First-principles data

Q: What does ωB97X-D3(BJ) give for the reaction RuF5(g) + SiH4(g) → Ru(SiH3)F4(g) + HF(g) (remark: spin-contaminated; a species has a lower, rearranged form; a species is a high-lying doublet, not what would really form)?
A: The length of the newly formed Ru–Si bond in the first product is 2.41 Å, the Ru-Si Mayer BO (bond formed, product 1) is 0.87 and the partial atomic charge (Hirshfeld) on Ru in product 1 is 0.74 e.